crystal, space group, case, theory, remark, work function φ [eV]
AuInSb(11-20) surface, P3m1, 8.1 Å film, HSEsol, doubtful, 4.6
CoPtNi₂(110) surface, P4mm, 5.5 Å film, GGA-PBEsol, -, 5.2
AlSnS₂(11-20) surface, R-3m, 6.9 Å film, HISS, -, 5.9
LuSn₂(001) surface, Cmcm, 10.6 Å film, BEEF-vdW, -, 4.1
EuZn₂Sn₂(100) surface, P4/nmm, 9.1 Å film, r²SCAN, -, 3.9
Sc3RhGa2, P4/mmm, "(110) surface, 7.0 Å film", r²SCAN+D3(BJ)-ATM, -, 3.9
SrPdSb, I41md, "(100) surface, 6.7 Å film", TASK, -, 2.9
TaMo₃S₄Se₄, Pm, "freestanding sheet, 2 layers", rVV10, doubtful, 5.5
Ca₅Zn₄Ge(110) surface, P4/mmm, 7.6 Å film, HSE, -, 3.1
Sc₂Co₃Ga(10-10) surface, P6₃/mmc, 8.6 Å film, HSE, -, 3.5
orthorhombic Cu₂GeSe₃(010) surface, -, 5.8 Å film, GGA-PBEsol, -, 4.9
BaSrGe₃(001) surface, Cmcm, 6.3 Å film, r²SCAN+SOC, -, 3.2
TiTa₂(110) surface, I4/mmm, 13.9 Å film, r²SCAN+SOC, -, 4.7
NiNbGe₂(101) surface, P4/nmm, 10.1 Å film, HSE, doubtful, 4.8
Zr₃ZnIn₂(110) surface, P4/mmm, 8.7 Å film, GGA-PBEsol, -, 3.9
Y₃Ni₂CuAl₃(10-10) surface, P-62m, 12.1 Å film, HSE, -, 2.9
Ta₅W₄Al(110) surface, P4/mmm, 4.6 Å film, GGA-PBEsol, -, 4.7
Fe₅Ir(100) surface, Cmmm, 6.1 Å film, r²SCAN, -, 4.9
Pd₃Ag₄(010) surface, Immm, 5.9 Å film, r²SCAN, -, 4.6
Au₂In₃, -, "thin film exposing the (0001) face, about 13 Å thick, with Sn for the outermost In", r²SCAN, -, 4.1
Ru₂IrCo(11-20) surface, P-6m2, 4.0 Å film, HSE, -, 4.6
TiV₂(110) surface, I4/mmm, 4.3 Å film, r²SCAN, -, 4.5
Si₂C(110) surface, I4₁/amd, 8.0 Å film, HSE03, -, 5.1
HfZr₂Rh₃, -, "thin film exposing the (001) face, about 15 Å thick (on the ordered crystal's own axes), with Ni for the outermost Rh", HISS, -, 3.6